With r²SCAN, we obtain for the recoil ejection of F from the surface of initially clean Al(100) surface with F at a coverage of 0.8 × 10¹⁴ cm⁻² (momentum imparted along the outward normal to the topmost atom, F, held to the surface by 2 F-Al bonds, 1.27 nm² surface cell at 0 K) a mean length of its F–Al bonds with the surface prior to the kick of 1.87 angstrom, a Bader charge on the kicked F atom before the kick of -0.98 e and an avg. Bader charge (bonded Al neighbors, pre-kick) of 0.55 e.